RhZn2Al6 intermetallic (No. 189) was studied in PBEsol+DMFT, where its maximum long-time d-shell magnetic moment in the paramagnetic phase equals 0.040 μ_B, its largest instantaneous d-shell magnetic moment equals 1.099 μ_B and its QP mass enhancement equals 1.012.
Within PBEsol+DMFT, a neutral manganese-on-yttrium antisite defect in B₂Mn₂Y (No. 139) (25-site supercell) is found to have a maximum long-time d-shell magnetic moment in the paramagnetic phase of 4.031 μ_B and a largest instantaneous d-shell magnetic moment of 4.121 μ_B.
Within PBEsol+DMFT, the (110) surface of MnPd4Al5 (P4/mmm) (4.3 Å film) is found to have a maximum long-time d-shell magnetic moment in the paramagnetic phase of 3.679 μ_B and a largest instantaneous d-shell magnetic moment of 3.788 μ_B.
Within PBEsol+DMFT, a Pt_Ni center in nickel orthosilicate spinel (1 out of 8) is found to have a maximum long-time d-shell magnetic moment in the paramagnetic phase of 1.896 μ_B and a largest instantaneous d-shell magnetic moment of 1.924 μ_B.